Calculated properties

We ran r2SCAN on orthorhombic La4Ti2N4Te3S (Amm2) and found that its hole mass (harmonic mean over directions) is 0.517 m_e and its energy of mixing from La2TiN2S2 and La2TiN2Te2 in the I4/mmm structure is 14.66 meV/atom.
We ran HSE06 on HfZrN2O (I4mm) and found that its density is 5.968 g/cm³, its mean distance to the nearest neighbour is 2.025 Å, its mean distance from Hf to its 5 nearest neighbours is 2.102 Å and its mean distance from Zr to its 5 nearest neighbours is 2.112 Å.
When monoclinic Pd2Bi2TeSe (P21) is calculated with r2SCAN, the volume is 24.2 Å³/atom.
We ran HISS on MnFeAl2 (Fm-3m) and found that its density of states within about 0.4 eV of the Fermi level is 0.237 states/eV per atom, its spin polarisation near the Fermi level is -37.51 % and its largest spin moment on one atom is 3.873 μB.
When silver at the zinc position (site 1 of 3) in orthorhombic MgLa2Pt3Zn4 (C222) (1 of 12 replaced) is calculated with HSE06, the substitution energy is 0.57 eV.
When orthorhombic Ba2CuGe3 (Fmmm) is calculated with rev-vdW-DF2, the density of states within about 0.4 eV of the Fermi level is 0.378 states/eV per atom.
As measured, undoped CuGaS2 (chalcopyrite, I-42d) has a band gap of 2.44 eV. When bismuth at the sulfur position in chalcopyrite copper gallium disulfide (1 of 16 replaced) is calculated with HSE06 (remark: doubtful), the computed widest gap near the Fermi level is 0.702 eV.
When antimony at the cadmium position (site 1 of 2) in monoclinic Cd2Zn5S7 (Cm) (1 of 4 replaced) is calculated with EV93, the net spin moment of the cell is 1.018 μB and the largest spin moment on one atom is 0.303 μB.
We ran PBEsol+DMFT on platinum at the iron position in D019 Fe3Ga (Pt doping level: 8.33%) and found that its largest lasting moment of a d shell in the paramagnet is 1.913 μB and its largest instantaneous moment of a d shell is 2.401 μB.
When monoclinic Ga2TeSe4 (C2/m) is calculated with PET-OMAD-S+D3(BJ) (machine-learned potential), the energy of formation is -0.39 eV/atom.
When a (11-20) film of Rb2K2BeAs2 (about 8 Å thick (on the ordered crystal's own axes), with Mg for the outermost Be) is calculated with PBEsol, the ionization energy is 2.94 eV.
We ran HSE06 on the (10-10) surface of Ni2Zn2Ge (P-3m1) (13.6 Å film) and found that its density of states within about 0.2 eV of the Fermi level is 0.324 states/eV per atom.